Relaxed structures from a DFT study of N on Se's site at the Zn core of the 30° Shockley partial in ZnSe (F-43m)

They can include metastable forms and reference structures, such as a clean host or a free molecule. Learned potentials proposed many of the starting structures, and made any amorphous part.

The defect in the dipole's cell (NSe287Zn288, net moment 1 μB), relaxed in r2SCAN:
576
Lattice="21.4935 -19.6491 0.9503 20.2659 19.6491 -1.1305 0 0 16.0278" pbc="T T T"
Se 11.007 9.388 -0.542
Zn 27.249 10.235 -0.521
Se 27.239 12.671 -0.479
Se 15.693 6.119 -0.382
Se 22.671 6.13 -0.352
Zn 24.974 6.961 -0.425
Se 17.99 9.389 -0.378
Se 24.942 9.406 -0.43
Zn 13.33 10.2 -0.444
Zn 20.307 10.208 -0.375
Se 13.351 12.675 -0.444
Se 20.315 12.664 -0.35
Zn 15.683 13.473 -0.363
Zn 22.633 13.493 -0.381
Zn 22.742 3.682 -0.271
Zn 18.01 6.93 -0.347
Se 22.669 15.946 -0.308
Zn 18.067 16.766 -0.264
Se 25.266 -0.408 -0.081
Zn 13.71 0.407 -0.061
Zn 20.611 0.409 -0.096
Se 16.159 -3.692 0.135
Zn 18.451 -2.865 0.073
Zn 25.441 -2.861 0.109
Se 30.207 -3.609 0.221
Se 13.917 -6.975 0.329
Zn 30.185 -6.106 0.315
Zn 11.546 -2.884 0.285
Zn 9.292 -6.175 0.536
Se 9.276 -3.749 0.602
Zn 32.556 -2.897 0.579
Se 37.225 -3.711 0.66
Zn 4.724 -2.863 0.76
Se 39.678 -0.421 0.813
Se 4.827 -0.408 0.896
Se 32.778 -0.421 0.871
Zn 37.389 0.422 0.853
Zn 9.397 0.325 0.997
Zn 2.547 0.428 0.972
Se 37.538 2.87 1.04
Zn 5.113 3.681 1.202
Zn 33.052 3.765 1.2
Se 30.723 3.032 1.328
Se 33.056 6.196 1.264
Zn 30.747 0.677 1.386
Se 9.815 2.777 1.362
Zn 7.513 6.908 1.397
Zn 28.45 6.958 1.405
Se 12.165 6.055 1.53
Se 28.42 9.403 1.455
Zn 26.088 13.488 1.539
Zn 12.179 3.555 1.579
Zn 26.231 3.709 1.601
Se 26.146 6.147 1.574
Zn 14.484 6.896 1.608
Zn 21.5 6.942 1.65
Se 14.491 9.371 1.568
Se 21.469 9.393 1.627
Zn 16.815 10.188 1.623
Zn 23.78 10.217 1.581
Se 16.837 12.654 1.64
Se 23.775 12.664 1.613
Se 16.958 2.853 1.72
Se 23.94 2.864 1.728
Zn 19.263 3.67 1.743
Se 19.191 6.123 1.663
Zn 19.16 13.477 1.658
Se 19.208 15.936 1.73
Zn 21.534 16.774 1.709
Se 21.791 -0.414 1.922
Se 28.706 -0.402 1.911
Zn 17.149 0.405 1.905
Zn 24.078 0.422 1.901
Se 14.872 -0.427 1.95
Se 24.249 -16.768 2.113
Zn 19.601 -15.949 2.13
Se 19.631 -3.68 2.085
Se 26.642 -3.671 2.137
Zn 14.976 -2.876 2.13
Zn 21.935 -2.865 2.073
Se 19.689 -13.497 2.208
Se 26.658 -13.504 2.227
Zn 22.012 -12.675 2.19
Se 22.037 -10.217 2.208
Zn 17.408 -9.396 2.247
Zn 24.358 -9.406 2.224
Se 17.384 -6.949 2.223
Se 24.355 -6.943 2.185
Zn 19.69 -6.131 2.173
Zn 26.675 -6.141 2.23
Zn 28.965 -2.872 2.18
Zn 15.1 -12.655 2.294
Se 29.017 -10.256 2.312
Se 15.101 -10.217 2.329
Se 31.351 -6.946 2.34
Zn 12.748 -6.152 2.333
Se 12.701 -3.723 2.284
Zn 31.335 -9.431 2.396
Zn 10.459 -9.412 2.478
Se 10.445 -6.981 2.526
Zn 33.688 -6.173 2.513
Se 33.735 -3.698 2.584
Zn 8.138 -2.877 2.618
Se 5.83 -3.723 2.746
Zn 36.085 -2.896 2.673
Zn 40.848 0.421 2.826
Se 8.239 -0.497 2.897
Se 36.237 -0.433 2.856
Zn 6.013 0.385 2.924
Zn 33.986 0.463 2.888
Se 1.378 -0.414 2.961
Zn 36.455 3.71 3.076
Se 6.266 2.842 3.208
Se 34.135 2.887 3.192
Zn 31.916 7.006 3.284
Zn 8.663 3.521 3.385
Zn 29.582 3.793 3.395
Se 8.671 6.038 3.405
Se 29.6 6.208 3.432
Zn 10.988 6.888 3.512
Se 11.002 9.374 3.462
Zn 27.257 10.218 3.472
Se 27.24 12.657 3.523
Se 13.43 2.81 3.624
Se 15.688 6.11 3.623
Zn 24.978 6.956 3.585
Se 17.988 9.385 3.629
Se 24.946 9.399 3.575
Zn 13.327 10.185 3.565
Zn 20.305 10.205 3.633
Se 13.353 12.659 3.572
Zn 15.683 13.466 3.646
Zn 22.631 13.49 3.627
Se 27.348 2.882 3.651
Zn 15.737 3.646 3.698
Zn 22.757 3.68 3.725
Se 22.676 6.127 3.654
Zn 18.006 6.925 3.659
Se 20.313 12.662 3.657
Se 22.665 15.943 3.701
Zn 18.071 16.762 3.745
Se 20.457 2.856 3.756
Se 11.413 -0.523 3.906
Se 18.324 -0.415 3.924
Se 25.249 -0.424 3.928
Zn 13.64 0.347 3.934
Zn 20.614 0.409 3.911
Zn 27.501 0.46 3.889
Se 20.751 -16.775 4.126
Zn 23.087 -15.949 4.115
Se 16.155 -3.686 4.14
Se 23.119 -3.682 4.092
Zn 18.449 -2.865 4.079
Zn 25.431 -2.879 4.119
Se 23.164 -13.491 4.191
Zn 18.553 -12.67 4.222
Zn 25.495 -12.682 4.223
Se 18.564 -10.219 4.247
Se 25.525 -10.216 4.233
Zn 20.878 -9.402 4.213
Se 20.86 -6.947 4.181
Se 27.863 -6.939 4.249
Zn 16.213 -6.132 4.227
Zn 23.174 -6.14 4.181
Se 30.204 -3.622 4.231
Se 16.238 -13.494 4.286
Zn 13.939 -9.402 4.339
Zn 27.854 -9.416 4.297
Se 13.915 -6.965 4.331
Zn 30.186 -6.119 4.326
Zn 11.553 -2.877 4.323
Se 11.628 -10.213 4.467
Zn 9.284 -6.165 4.547
Se 9.266 -3.744 4.611
Zn 32.555 -2.907 4.586
Se 37.23 -3.718 4.674
Zn 4.72 -2.87 4.772
Se 39.693 -0.426 4.824
Se 4.81 -0.413 4.91
Se 32.775 -0.42 4.876
Zn 37.409 0.418 4.873
Zn 2.534 0.429 4.977
Se 37.571 2.865 5.072
Zn 5.097 3.684 5.196
Zn 33.066 3.784 5.222
Se 33.062 6.204 5.282
Zn 30.745 0.67 5.412
Se 9.902 2.779 5.445
Se 30.738 3.033 5.448
Zn 7.505 6.92 5.372
Se 12.185 6.1 5.537
Zn 28.433 6.995 5.459
Se 28.416 9.426 5.475
Zn 26.098 13.486 5.542
Zn 12.212 3.626 5.584
Se 26.143 6.146 5.591
Zn 14.505 6.915 5.615
Se 14.498 9.384 5.58
Se 21.474 9.391 5.633
Zn 16.821 10.195 5.63
Zn 23.786 10.216 5.588
Se 23.781 12.665 5.619
Se 16.96 2.855 5.723
Se 23.915 2.854 5.748
Zn 19.269 3.668 5.749
Zn 26.19 3.709 5.662
Se 19.192 6.122 5.669
Zn 21.503 6.939 5.658
Se 16.839 12.658 5.651
Zn 19.162 13.48 5.666
Se 19.208 15.938 5.742
Zn 21.533 16.776 5.718
Zn 10.295 0.317 5.818
Se 21.786 -0.419 5.932
Se 28.705 -0.409 5.931
Zn 17.143 0.406 5.911
Zn 24.072 0.411 5.916
Se 14.863 -0.427 5.953
Se 24.236 -16.767 6.118
Zn 19.627 -15.948 6.147
Se 19.626 -3.682 6.092
Se 26.639 -3.675 6.146
Zn 14.985 -2.87 6.144
Zn 21.929 -2.87 6.081
Se 19.696 -13.495 6.219
Se 26.652 -13.501 6.227
Zn 22.017 -12.675 6.2
Se 22.039 -10.217 6.218
Zn 24.361 -9.409 6.234
Se 17.382 -6.949 6.229
Se 24.354 -6.946 6.194
Zn 19.688 -6.133 6.18
Zn 26.675 -6.147 6.24
Zn 28.963 -2.887 6.192
Zn 15.114 -12.651 6.303
Se 15.1 -10.213 6.335
Se 29.014 -10.25 6.31
Zn 17.409 -9.395 6.255
Zn 12.752 -6.166 6.348
Se 12.715 -3.736 6.3
Zn 31.337 -9.437 6.402
Se 31.352 -6.951 6.351
Zn 10.464 -9.415 6.487
Se 10.448 -6.985 6.528
Zn 33.687 -6.173 6.523
Se 33.732 -3.697 6.594
Zn 8.156 -2.877 6.645
Zn 36.083 -2.897 6.683
Se 5.844 -3.717 6.752
Zn 40.851 0.421 6.843
Se 8.209 -0.446 6.863
Se 36.234 -0.433 6.863
Zn 5.972 0.453 6.91
Zn 33.984 0.466 6.91
Se 1.381 -0.413 6.974
Zn 36.457 3.71 7.095
Se 6.272 2.888 7.203
Se 34.135 2.889 7.21
Zn 31.916 7.006 7.315
Zn 8.664 3.647 7.367
Se 8.663 6.117 7.399
Zn 29.585 3.797 7.532
Se 29.599 6.21 7.46
Zn 11 6.903 7.526
Se 11.006 9.387 7.475
Zn 27.256 10.222 7.5
Se 27.242 12.662 7.535
Se 13.45 2.84 7.629
Se 15.694 6.119 7.632
Zn 24.978 6.955 7.606
Se 17.991 9.388 7.636
Se 24.946 9.399 7.586
Zn 13.329 10.197 7.577
Zn 20.308 10.207 7.638
Se 13.35 12.671 7.588
Zn 22.634 13.491 7.631
Se 27.348 2.881 7.681
Zn 15.761 3.66 7.709
Se 22.676 6.125 7.665
Zn 18.011 6.929 7.666
Se 20.316 12.663 7.663
Zn 15.682 13.472 7.656
Se 22.67 15.945 7.706
Se 20.458 2.856 7.769
Zn 22.759 3.678 7.757
Zn 18.066 16.765 7.755
Se 18.324 -0.415 7.93
Se 25.248 -0.425 7.938
Zn 20.615 0.409 7.923
Zn 27.501 0.458 7.922
Se 11.463 -0.469 7.965
Zn 13.71 0.407 7.953
Se 20.755 -16.775 8.15
Zn 23.09 -15.949 8.132
Se 23.116 -3.683 8.1
Zn 18.452 -2.864 8.089
Zn 25.427 -2.879 8.128
Se 23.168 -13.492 8.202
Zn 18.552 -12.67 8.232
Zn 25.502 -12.687 8.234
Se 25.527 -10.221 8.243
Zn 20.877 -9.402 8.221
Se 20.859 -6.947 8.188
Zn 16.215 -6.135 8.236
Zn 23.172 -6.14 8.189
Se 16.159 -3.69 8.15
Se 30.203 -3.622 8.24
Se 16.238 -13.494 8.297
Se 18.563 -10.219 8.254
Zn 27.859 -9.427 8.31
Se 13.917 -6.97 8.344
Se 27.864 -6.947 8.258
Zn 30.185 -6.118 8.334
Zn 11.547 -2.885 8.299
Zn 13.94 -9.406 8.352
Se 11.627 -10.212 8.478
Zn 9.292 -6.178 8.551
Se 9.277 -3.752 8.615
Zn 32.553 -2.893 8.596
Se 37.224 -3.714 8.687
Zn 4.724 -2.865 8.772
Se 39.681 -0.422 8.834
Se 4.828 -0.409 8.91
Se 32.772 -0.413 8.888
Zn 37.394 0.423 8.889
Zn 9.399 0.325 9.008
Zn 2.548 0.428 8.988
Se 37.545 2.869 9.103
Zn 5.114 3.681 9.216
Zn 33.056 3.759 9.259
Se 33.057 6.192 9.3
Zn 30.75 0.686 9.442
Se 9.815 2.777 9.374
Zn 7.513 6.909 9.413
Se 12.165 6.055 9.544
Zn 28.444 6.968 9.506
Se 28.418 9.41 9.493
Se 30.733 3.04 9.561
Zn 12.179 3.556 9.591
Se 26.144 6.144 9.608
Zn 14.484 6.895 9.623
Se 14.493 9.369 9.586
Se 21.47 9.392 9.639
Zn 16.816 10.188 9.637
Zn 23.781 10.216 9.595
Se 23.776 12.663 9.625
Zn 26.089 13.487 9.55
Se 16.96 2.853 9.733
Zn 26.238 3.708 9.722
Se 19.191 6.122 9.676
Zn 21.501 6.941 9.666
Se 16.839 12.653 9.657
Zn 19.162 13.477 9.672
Se 19.21 15.936 9.746
Zn 21.535 16.774 9.723
Se 23.946 2.861 9.77
Zn 19.265 3.669 9.757
Se 21.795 -0.414 9.942
Se 28.706 -0.401 9.947
Zn 17.149 0.404 9.92
Zn 24.085 0.417 9.935
Se 14.871 -0.427 9.964
Se 24.25 -16.768 10.128
Se 19.631 -3.68 10.102
Zn 14.976 -2.876 10.146
Zn 21.935 -2.866 10.093
Zn 19.606 -15.949 10.163
Se 19.691 -13.497 10.229
Se 26.658 -13.503 10.243
Zn 22.012 -12.675 10.207
Se 22.037 -10.217 10.225
Zn 24.358 -9.407 10.239
Se 17.383 -6.949 10.239
Se 24.353 -6.944 10.201
Zn 19.69 -6.132 10.189
Zn 26.673 -6.141 10.244
Se 26.636 -3.672 10.152
Zn 28.957 -2.871 10.194
Zn 15.101 -12.656 10.316
Se 29.017 -10.254 10.329
Se 15.101 -10.217 10.344
Zn 17.408 -9.396 10.264
Se 12.701 -3.722 10.3
Zn 31.336 -9.427 10.413
Se 31.35 -6.941 10.361
Zn 12.748 -6.152 10.351
Zn 10.46 -9.412 10.5
Se 10.445 -6.981 10.541
Zn 33.681 -6.149 10.536
Se 33.716 -3.67 10.618
Zn 8.138 -2.878 10.63
Zn 36.07 -2.884 10.692
Se 5.831 -3.723 10.758
Zn 40.85 0.42 10.846
Se 8.241 -0.498 10.908
Se 36.21 -0.422 10.875
Zn 6.016 0.386 10.937
Se 1.38 -0.414 10.976
Zn 33.963 0.501 10.951
Zn 36.383 3.703 11.122
Se 6.269 2.843 11.222
Se 34.06 2.911 11.291
Zn 31.893 7.002 11.336
Zn 8.665 3.522 11.398
Se 8.673 6.04 11.419
Se 29.608 6.149 11.49
Zn 10.989 6.891 11.526
Se 11.003 9.378 11.477
Zn 27.249 10.232 11.499
Se 27.237 12.668 11.539
Se 13.428 2.81 11.637
Se 15.688 6.109 11.636
Zn 24.975 6.96 11.617
Se 17.989 9.384 11.642
Se 24.941 9.404 11.592
Zn 13.327 10.193 11.579
Zn 20.306 10.206 11.645
Se 13.353 12.668 11.585
Zn 22.632 13.49 11.639
Se 27.433 2.905 11.723
Zn 15.735 3.645 11.71
Se 22.672 6.129 11.671
Zn 18.005 6.924 11.671
Se 20.315 12.662 11.67
Zn 15.683 13.473 11.659
Se 22.667 15.943 11.714
Se 20.451 2.855 11.773
Zn 22.748 3.681 11.754
Zn 18.068 16.765 11.758
Se 11.411 -0.522 11.92
Se 18.323 -0.416 11.939
Zn 13.638 0.348 11.946
Zn 20.613 0.408 11.929
Zn 29.771 3.717 11.882
Se 25.275 -0.412 11.953
Zn 27.531 0.486 11.962
Zn 23.092 -15.947 12.133
Se 23.128 -3.676 12.109
Zn 18.448 -2.866 12.096
Zn 25.441 -2.864 12.14
Se 20.759 -16.776 12.151
Se 23.167 -13.489 12.207
Zn 18.541 -12.674 12.24
Zn 25.497 -12.678 12.238
Se 25.527 -10.212 12.249
Zn 20.875 -9.402 12.229
Se 20.863 -6.946 12.196
Zn 16.211 -6.135 12.244
Zn 23.177 -6.134 12.197
Se 16.155 -3.689 12.156
Se 30.195 -3.603 12.243
Se 16.228 -13.5 12.306
Se 18.561 -10.222 12.262
Zn 27.856 -9.407 12.313
Se 13.914 -6.97 12.347
Se 27.864 -6.929 12.264
Zn 30.184 -6.099 12.343
Zn 11.553 -2.876 12.338
Zn 13.936 -9.408 12.359
Se 11.626 -10.216 12.484
Zn 9.283 -6.162 12.562
Se 9.265 -3.742 12.625
Zn 32.517 -2.805 12.602
Se 37.227 -3.712 12.687
Zn 4.722 -2.869 12.784
Se 39.683 -0.423 12.838
Se 4.813 -0.412 12.923
Se 32.64 -0.306 12.889
Zn 37.396 0.42 12.885
Zn 2.537 0.43 12.991
Se 37.56 2.866 13.087
Zn 5.102 3.686 13.21
Zn 32.599 3.687 13.298
Se 33.02 6.129 13.301
Zn 30.74 1.153 13.424
N 30.747 3.05 13.443
Zn 7.507 6.925 13.386
Se 9.902 2.781 13.459
Zn 28.448 7.006 13.477
Se 28.412 9.436 13.491
Zn 12.212 3.627 13.597
Se 12.186 6.101 13.551
Se 26.147 6.148 13.606
Zn 14.506 6.915 13.627
Se 14.5 9.385 13.59
Se 21.47 9.394 13.647
Zn 16.822 10.196 13.642
Zn 23.782 10.222 13.602
Se 23.78 12.67 13.633
Zn 26.094 13.495 13.558
Se 16.952 2.853 13.736
Zn 26.199 3.698 13.693
Se 19.187 6.123 13.683
Zn 21.497 6.942 13.672
Se 16.841 12.659 13.662
Zn 19.164 13.48 13.679
Zn 21.534 16.777 13.73
Zn 10.296 0.319 13.834
Se 23.916 2.859 13.765
Zn 19.259 3.669 13.761
Se 19.21 15.938 13.752
Se 21.789 -0.418 13.946
Zn 17.14 0.405 13.924
Zn 24.076 0.417 13.93
Se 14.86 -0.428 13.966
Se 28.835 -0.293 13.953
Se 24.243 -16.767 14.133
Se 19.628 -3.685 14.107
Zn 21.932 -2.869 14.096
Zn 19.614 -15.946 14.161
Se 19.694 -13.494 14.233
Se 26.655 -13.498 14.241
Zn 22.016 -12.67 14.214
Se 22.044 -10.211 14.232
Zn 24.365 -9.395 14.248
Se 17.378 -6.96 14.243
Se 24.368 -6.929 14.208
Zn 19.684 -6.138 14.194
Se 26.675 -3.631 14.161
Zn 14.984 -2.871 14.158
Zn 28.997 -2.787 14.2
Zn 15.061 -12.695 14.317
Se 15.085 -10.244 14.349
Se 29.017 -10.244 14.324
Zn 17.392 -9.411 14.269
Zn 26.689 -6.11 14.254
Se 12.714 -3.736 14.314
Zn 31.34 -9.428 14.415
Se 31.353 -6.94 14.362
Zn 12.752 -6.166 14.362
Zn 10.461 -9.412 14.501
Se 10.447 -6.982 14.542
Zn 33.683 -6.144 14.524
Se 33.719 -3.662 14.584
Zn 8.156 -2.875 14.659
Zn 36.074 -2.881 14.69
Se 5.843 -3.711 14.767
Se 8.209 -0.444 14.878
Se 36.202 -0.419 14.868
Zn 40.85 0.421 14.851
Zn 5.972 0.454 14.924
Zn 33.942 0.481 14.884
Se 1.38 -0.412 14.986
Zn 29.805 3.685 15.045
Zn 36.382 3.706 15.074
Se 6.274 2.888 15.218
Se 34.052 2.904 15.161
Zn 31.891 7.007 15.292
Zn 8.665 3.647 15.382
Se 8.664 6.117 15.412
Se 29.616 6.13 15.426
Zn 11.001 6.904 15.539
Se 13.448 2.84 15.644
Se 27.46 2.924 15.648
Zn 15.758 3.66 15.724
Se 20.446 2.856 15.779
Se 18.32 -0.416 15.942
Zn 27.51 0.506 15.872
Se 11.462 -0.468 15.981
Zn 23.093 -15.947 16.143
Se 23.129 -3.674 16.112
Se 20.759 -16.775 16.155
Se 23.17 -13.489 16.214
Zn 18.54 -12.674 16.241
Zn 25.504 -12.684 16.246
Zn 20.874 -9.401 16.233
Se 20.862 -6.946 16.201
Zn 16.213 -6.138 16.248
Zn 23.176 -6.133 16.201
Se 16.225 -13.499 16.306
Se 18.56 -10.222 16.266
Se 25.529 -10.216 16.255
Zn 27.86 -9.42 16.321
Se 27.866 -6.938 16.269
Zn 13.937 -9.412 16.36
Se 11.625 -10.213 16.49
